[DFT-PBEsol] Pt4CuSn (C2/m, no. 12): atomic volume = 15.3 Å³/atom